First-principles data

At the PBEsol level, ordered In0.25Sc0.5Al0.25N (No. 115) (remark: without LO-TO splitting) shows a highest zone-center phonon frequency of 669 cm-1.